DFT results

According to r2SCAN+rVV10 and r2SCAN, Ag<sub>2</sub>BaGeSe<sub>3</sub>S [P1] has a largest squared electromechanical coupling factor for thickness-shear vibration of 1.2 %, a maximum e<sub>31</sub>,f of 0.22 C/m2 and an energy harvesting figure of merit in the optimum orientation of 0.41 GPa.
At the r2SCAN+U level, NiO<sub>2</sub>F [C222<sub>1</sub>] (temperature: 300 K) (remark: metallic, and in good metals electrons carry most of the heat; the lattice part leaves out scattering by electrons, so may be too high) shows an a-axis κ<sub>ph</sub> within one 100 nm crystallite of 0.99 W/(m·K), a lattice thermal conductivity along the b axis within a single 100 nm grain of 2.8 W/(m·K) and a κ<sub>L</sub> ∥ c (within one 100 nm grain) of 1.8 W/(m·K).